| crystal | case | method | remark | Bader charge of the reacting N atom at the transition state [e] | Bader charge of the reacting C atom at the transition state [e] |
|---|---|---|---|---|---|
| clean AlN (10-10) facet | reaction Al(CH3)3(g) → Al(CH3)2* + CH3* (dissociative adsorption; Al(CH3)2 goes to the N atom and CH3 to the Al atom) at two top atoms that face each other across a trough (bare Al and bare N), 1.23 nm² supercell | r2SCAN+rVV10 | the saddle may be that of another motion | -2.52 | -0.81 |